Crystal  Space group  Method  Net magnetic moment [μB/atom]
MnTaO4  P-1, triclinic  r2SCAN+U  0.00
alpha-Eu2GeS4  -  r2SCAN  2.00
CuMnSbO6  P42nm, tetragonal  r2SCAN+U  0.00
AlVSbO6  P42nm  r2SCAN+U  0.00
MnP-type FeP  -  r2SCAN  0.00
FeAl(BO3)2  R-3, rhombohedral  r2SCAN+U  0.00
CoCl2·H2O  Pna21, orthorhombic  r2SCAN+U+rVV10  0.00
KGdP4O12  C2/c  r2SCAN  0.39